Calculated properties

We ran HISS on a Ga dangling bond with three N back-bonds plus an added Cl atom near the interface between Si3N4 and the polar faces of Al0.25Ga0.75N (0.6 Å into the Al0.25Ga0.75N from interface 1, the metal face, (0001), of Al0.25Ga0.75N against Si3N4) (remark: one site in one model; the site was built around H, so may be tight; a lower structure may be missing; the passivant also bonds to other atoms; not checked against measurements) and found that its E_bind of Cl (isolated-atom reference, positive = stable against loss of the atom), same charge 0 with and without the atom is 3.61 eV and its Cl binding energy E_b (free-atom reference, positive if bound, E_F at Al0.25Ga0.75N midgap) is 2.54 eV.